Calculated properties

rev-vdW-DF2 run on (NH2 + H)/Si(100)-(2×1) with one pair on every dimer and all pairs oriented alike along the row, band of the wag of NH2 bonded to Si (mixed with the Si-N stretch of NH2 bonded to Si; 3 modes per cell) at the reacting site before the step N-H* + SiMe3(NMe2) → N-SiMe3* + HNMe2, supercell cross-section 1.2 nm² (remark: not checked against measurements; less sure, as it couples to atoms that were held) finished: IIR per cell (E ⊥ surface) = 150 km/mol
DFT (PBEsol) run on α-cristobalite SiO2(101) with 4.9 single silanols per nm², band of the Si-O stretch of OH bonded to Si (mixed with the motion of the slab's own bonds; one mode per cell) at the reacting site after the step O-H* + SiMe3Cl → O-SiMe2Cl* + CH4, 1.6 nm² cell (remark: not checked against measurements; the product may have lower forms; rough, from few k-points) finished: infrared intensity per cell, sum of the two in-plane polarizations = 72 km/mol